{"formula": "InGaZnO4 (amorphous, low density, 5.53 g/cm³)", "case": "O atom (bonded to 4 In; 2.92 Å from the defect) at an O vacancy holding two H (charge 0; as two H on metals; the missing O was bonded to 2 In and 1 Zn; nearest metals In at 2.0 Å, Zn at 2.1 Å, In at 2.1 Å, Zn at 3.6 Å and Zn at 3.6 Å)", "xc": "r²SCAN", "remark": "such values missed their lab check; a learned potential made the glass", "quadrupole coupling C_Q of ¹⁷O [MHz]": 1.91, "field-gradient asymmetry η": 0.74}